| Crystal | Symmetry | Case | Functional | Result |
|---|---|---|---|---|
| orthorhombic ordered Sn₀.₅Si₀.₅O₂ | No. 65 | under biaxial strain of -3% in the (001) plane | PBE+D3(BJ) | theoretical smallest direct gap 2.219 eV |
| hexagonal WReS₂Se₂ | No. 187 | - | r²SCAN | density of states within about 0.2 eV of the Fermi level 0.321 states/eV per atom; spin polarisation near the Fermi level 54.04 %; largest spin moment on one atom 0.620 μB |
| rhombohedral LuSbO₃ | No. 148 | - | r²SCAN | electron effective mass 0.65 electron masses |
| hexagonal Al₃Zr₂C₄ | No. 194 | under biaxial strain of +2% in the (112̄0) plane, other dimensions fixed | SevenNet-l3i5 (machine-learned potential) | energy relative to the unstrained cell 12.70 meV/atom; mean in-plane stress, positive in tension 8.043 GPa |
| InSbS₃ | - | free-standing 2D crystal | PBE | ionization energy 6.01 eV |
| orthorhombic ordered Hf₀.₂₅Zr₀.₇₅O₂ | No. 38 | under biaxial strain of -3% in the (001) plane | PBE | longest distance from Zr to its first shell of neighbours 2.046 Å; strain normal to the (001) plane 1.566 % |
| rhombohedral ordered HgS₀.₆Se₀.₄ | No. 160 | - | Stillinger-Weber (force field) | shear modulus (Hill average) 21.81 GPa; Young's modulus (Hill average) 58.49 GPa; elastic constant C11 92.25 GPa; elastic constant C12 48.23 GPa; elastic constant C13 43.41 GPa; elastic constant C33 96.11 GPa |
| GeSi7 | R3m | -2.25% biaxial strain in the (0001) plane | MACE-MPA-0 (machine-learned potential) | volume 20.1 Å³ per atom |